Computed values

Calculations on MoO2Cl2 adsorbed on a full inhibitor layer of aniline (bound by aniline + OH* → C6H6N* + H2O; 3.4 per nm²) on a-SiO$_{2}$ with a surface OH coverage of 4.1 per nm² (1.45 nm² cell) with ωB97M-V//r2SCAN+rVV10 (remark: not checked against measurements; one patch of a glass that a learned potential made; the slab has a lower form) yield a molecular adsorption energy (negative if bound) of -0.63 eV.
With rev-vdW-DF2//r2SCAN+rVV10, we obtain for (benzene)(1,3-cyclohexadiene)ruthenium adsorbed on clean W(110) (1.13 nm² cell) (remark: this method missed its lab check on desorption; crowded by its periodic images; the adsorbed molecule has a nearly broken bond) a molecular adsorption energy (negative if bound) of -4.58 eV.